Simulation summary

At the r2SCAN meta-GGA level, orthorhombic Fe₄Co₄PtNi in Amm2, No. 38 (at 15 GPa) shows a mean density of states in a window of roughly ±0.2 eV centred on EF of 0.679 states/eV per atom, a spin polarization near the Fermi level of -67.13 % and a highest spin moment of any atom of 2.883 μB.
According to vdW-DF-cx, trigonal PdAg₂Cu₃Sn₆ in P3m1, No. 156 (uniaxial strain ∥ [0001]: -1%) has a mean density of states in a window of roughly ±0.4 eV centred on EF of 0.367 states/eV per atom.
At the HSE06 hybrid DFT level, tetragonal Pd₈Cu in I4/mmm, No. 139 shows a V/N of 15 Å³ per atom.
At the DFT (PBEsol) level, cubic LaTiO₃ in Pm3̄m, No. 221 shows a mean density of states in a window of roughly ±0.2 eV centred on EF of 0.385 states/eV per atom.
At the HSEsol level, tetragonal WAl₃ in I4/mmm, No. 139 shows a theoretical band gap Eg of 0.0 eV.
At the mTASK level, rhombohedral Zr₃TaC₂N₂ in R3̄m, No. 166 shows a mean density of states in a window of roughly ±0.2 eV centred on EF of 0.266 states/eV per atom.
At the rev-vdW-DF2 level, MnS2 in P63mc (-3.6% biaxial strain in the (0001) plane) shows a relative change in the (0001) interplanar spacing of 4.924 %.
At the vdW-DF-cx level, orthorhombic SrRuO₃ (remark: doubtful: it includes the strain energy of another functional's geometry) shows a heat of formation of -2.0 eV per atom.